compound & space group & system & theory & remark & Q$_{eff}$ ∥ a (300 °C, Al antisite-vacancy pair, formation + migration) [eV] & effective activation energy for divacancy-mediated diffusion along the a axis at 300 °C (formation + migration) [eV] \\
\hline
AlHf & Cmcm & 0.2 at.% Al-rich & RPBE + dilute-defect thermodynamics & the same calculation in r2SCAN missed its lab check on diffusion in compounds; a lower path may exist & 3.50 & 4.87 \\